Computed values

Task: estimate the r²SCAN+rVV10 result for the (112) surface of orthorhombic calcium tin sulfide (Ca₂SnS₄) (space group Cmcm, orthorhombic).
Answer: surface energy per unit area 0.43 J m⁻²

Q: What does DFT-r2SCAN give for the (210) surface of cubic V-Ru-Tl compound V₆RuTl (space group Pm3̄, cubic)?
A: The surface energy per unit area is 2.37 J m⁻².

Q: What does r²SCAN+rVV10 give for the (102) surface of orthorhombic cesium iron vanadium sulfide (Cs₂FeVS₄) (space group F222, orthorhombic) (remark: perhaps lowered by a distortion)?
A: The surface energy per unit area is 0.16 J m⁻².

Task: estimate the r²SCAN+rVV10 result for the (110) surface of cubic Cu₃AsTe₄ (space group P4̄3m, cubic).
Answer: surface energy per unit area 0.45 J m⁻²

As measured, SiO2 (amorphous) has a mean surface energy of 0.27 J/m² (surface enthalpy).
Q: What does DFT-r2SCAN give for the (211) surface of SiO2 (space group I-43m) (remark: may be polar)?
A: The surface energy per unit area is 1.33 J m⁻².

Q: What does DFT-r2SCAN give for the (112) surface of orthorhombic NiTiSi (space group Pnma, orthorhombic) (ISPIN = 1)?
A: The surface energy per unit area is 2.37 J m⁻².

Q: What does r²SCAN+rVV10 give for the (010) surface of orthorhombic francium telluride (Fr₂Te) (space group Pnma, orthorhombic)?
A: The surface energy per unit area is 0.29 J m⁻².

Task: estimate the DFT-r2SCAN result for the (111) surface of tetragonal Au₄TbAg₄K₅F₃₂ (space group P4, tetragonal).
Answer: surface energy per unit area 0.29 J m⁻²

Task: estimate the r²SCAN+rVV10 result for the (102) surface of tetragonal sodium aluminum oxide (NaAlO₂) (space group I4̄2d, tetragonal) (remark: perhaps lowered by a distortion).
Answer: surface energy per unit area 1.75 J m⁻²

Q: What does DFT-r2SCAN give for the (213̄0) surface of hexagonal zinc gold indium oxide (Zn₂AuInO₄) (space group P6₃/mmc, hexagonal)?
A: The surface energy per unit area is 1.11 J m⁻².

Task: estimate the DFT-r2SCAN result for the (101̄2) surface of hexagonal Ti₂GeN (space group P6₃/mmc, hexagonal).
Answer: surface energy per unit area 1.84 J m⁻²

Q: What does DFT-r2SCAN give for the (111) surface of orthorhombic tantalum nickel arsenide (TaNiAs) (space group Pnma, orthorhombic) (ISPIN = 1)?
A: The surface energy per unit area is 1.43 J m⁻².

Q: What does DFT-r2SCAN give for the (110) surface of cubic Hf-Mn compound HfMn (space group Pm3̄m, cubic)?
A: The surface energy per unit area is 1.61 J m⁻².

Task: estimate the DFT-r2SCAN result for the (320) surface of cubic radium zirconium fluoride (RaZrF₆) (space group Fm3̄m, cubic).
Answer: surface energy per unit area 0.34 J m⁻²

Task: estimate the r²SCAN+rVV10 result for the (112) surface of MgAl2Se4 (space group P-42m) (remark: perhaps lowered by a distortion).
Answer: surface energy per unit area 0.59 J m⁻²

Q: What does DFT-r2SCAN give for the (100) surface of tetragonal La₅As₄H (space group I4/m, tetragonal)?
A: The surface energy per unit area is 0.81 J m⁻².